First-principles data

According to RPBE, MnFeNi2 (Pmmm) has a DOS near EF (about ±0.2 eV) of 0.826 states/eV per atom, a spin polarisation near the Fermi level of -47.84 % and a maximum spin magnetic moment on a single atom of 3.256 Bohr magnetons.

At the LDA level, Ag3Cu3Sn2 (Pmm2) ((001) biaxial strain, ε∥ = +2%, ε⊥ = 0) shows a DOS near EF (about ±0.2 eV) of 0.265 states/eV per atom and an average in-plane stress (tensile positive) of 5.104 GPa.

At the PBE level, NiRhCl6 (C2) shows a DOS near EF (about ±0.2 eV) of 0.642 states/eV per atom, a spin polarisation near the Fermi level of 86.87 % and a maximum spin magnetic moment on a single atom of 0.986 Bohr magnetons.

At the PBE level, LiAuCu (Imma) shows a DOS near EF (about ±0.2 eV) of 0.300 states/eV per atom.

At the PW91 level, Ti2P4S (P-6m2) shows a DOS near EF (about ±0.2 eV) of 0.680 states/eV per atom.

At the PBEsol level, Pt4AgLiIn2 (P4/mmm) shows a DOS near EF (about ±0.2 eV) of 0.265 states/eV per atom.

According to PBEsol, MgPbPAs (R3m) has a DOS near EF (about ±0.2 eV) of 0.216 states/eV per atom and an average Fermi velocity of 3.159 10⁵ m/s.

At the PBE level, TiHf (Pmm2) shows a DOS near EF (about ±0.2 eV) of 0.887 states/eV per atom.

At the PBEsol level, CoPt2Ni (Pmmm) (-4.5% biaxial strain in the (001) plane) shows a DOS near EF (about ±0.2 eV) of 1.201 states/eV per atom, an average Fermi velocity of 3.104 10⁵ m/s, a spin polarisation near the Fermi level of -41.67 %, a maximum spin magnetic moment on a single atom of 1.876 Bohr magnetons, an E(ε) − E(0) of 82.96 meV/atom and an average in-plane stress (tensile positive) of -22.11 GPa.

According to PBE, an ultrathin sheet of HfNbTe4 has a DOS near EF (about ±0.2 eV) of 0.557 states/eV per atom.

According to PBE, B2 cobalt monoaluminide (+3% [111] uniaxial strain) has a DOS near EF (about ±0.2 eV) of 0.431 states/eV per atom, an average Fermi velocity of 3.087 10⁵ m/s, an E(ε) − E(0) of 10.06 meV/atom and an applied uniaxial stress (σ > 0 for tension) of 8.733 GPa.

According to r2SCAN+rVV10, ZrHfSi2 (Pmmm) has a DOS near EF (about ±0.2 eV) of 0.414 states/eV per atom and an average Fermi velocity of 4.469 10⁵ m/s.

According to PBE, In2GaAlSe6 (R3) (+3% [0001] uniaxial strain) (remark: doubtful) has a DOS near EF (about ±0.2 eV) of 0.022 states/eV per atom.

According to PBE, MnFe2Co (P2/m) ((001)-plane biaxial strain: -2%) has a DOS near EF (about ±0.2 eV) of 1.288 states/eV per atom, a spin polarisation near the Fermi level of 29.27 %, a maximum spin magnetic moment on a single atom of 2.257 Bohr magnetons, an E(ε) − E(0) of 9.740 meV/atom and an average in-plane stress (tensile positive) of -6.863 GPa.

According to PBEsol, CuRuRhNiAl4 (Pmm2) (shear strain of +0.75% between the [100] and [010] directions) has a DOS near EF (about ±0.2 eV) of 0.457 states/eV per atom, an E(ε) − E(0) of 0.282 meV/atom and a shearing stress (τ) of 0.941 GPa.

At the PBEsol level, ZrSnS4 (P-4m2) (at a pressure of 4 GPa) (remark: doubtful) shows a DOS near EF (about ±0.2 eV) of 0.105 states/eV per atom.